At the RPBE level, quicklime [Fm3̄m] (tensile loading in the [111] direction, uniaxial stress state) (remark: not checked against measurements; in r2SCAN an instability sets in before the peak) shows a critical engineering strain ε_c at peak tensile stress of 40 %. At the vdW-DF2 level, Ta(NMe2)5 adsorbed on bare NiSi(010), in the setting Pnma, whose b is the shortest axis (coverage 0.44 per nm², reacted: split into TaC8H24N4 (on Ni and Si) and C2H6N (on Ni and Si), 1 Ta-N bond opened) (remark: not checked against measurements; the product may have another structure in this method; the thin slab distorts; the surface is metastable, as it has a lower form; other products may be lower) shows a reactive adsorption energy E_ads vs. gas-phase adsorbate (more negative = stronger binding) of -0.81 eV.